Task: estimate the optB88-vdW//rev-vdW-DF2 result for the reaction CH3OH* → CH2OH* + H* on Ir(111) precovered with 1.9 (EtCp) per nm² (1.61 nm² cell) (remark: the same calculation in rev-vdW-DF2 missed its lab check on clean surfaces' barriers; any barrier to entering the layer is left out).
Answer: transition-state energy relative to the gas-phase reactant 0.15 eV

Q: What does optB88-vdW//rev-vdW-DF2 give for the reaction chd* → cyclo[CH2CHCHCHCHCH]* + H* on Mo(110) precovered with 2.3 acac per nm² (1.75 nm² cell, acac: acetylacetonate, chd: 1,3-cyclohexadiene) (remark: the same calculation in rev-vdW-DF2 missed its lab check on clean surfaces' barriers; the layer has a lower arrangement that the search missed; any barrier to entering the layer is left out)?
A: The transition-state energy relative to the gas-phase reactant is -1.02 eV.